formula & space group & method & shear modulus [GPa] & tensile modulus [GPa] \\
\hline
Mg$_3$Al$_2$C$_2$S$_2$ & P$\bar{3}$m1, no. 164 & r²SCAN+rVV10 & 70 & 173 \\
ordered Sc$_{0.5}$Al$_{0.5}$N & Pmc2$_1$, no. 26 & r²SCAN & 57 & 152 \\
CuScO$_3$ & Pnma, no. 62 & r²SCAN+U+rVV10 & 90 & 235 \\
Sr2VMoO6 & P4/mmm & r²SCAN & 103 & 261 \\
Sb$_2$Te & P$\bar{3}$m1, no. 164 & r²SCAN+D4 & 13 & 36 \\
CaSm$_2$Ni$_2$ & R$\bar{3}$m, no. 166 & r²SCAN & 12 & 33 \\
Li$_7$MgCu$_4$Ge$_4$ & P$\bar{4}$3m, no. 215 & r²SCAN+rVV10 & 47 & 116 \\
TiMo2 & I4/mmm & r²SCAN & 88 & 231 \\
Rh3SnGe2 & P-62m & r²SCAN & 76 & 197 \\
RhIrSe$_3$ & P2$_1$/c, no. 14 & r²SCAN+rVV10 & 74 & 191 \\
MgCuSn & F-43m & r²SCAN & 39 & 100 \\
Pb$_2$PoTe & I4$_1$/amd, no. 141 & r²SCAN+rVV10 & 26 & 65 \\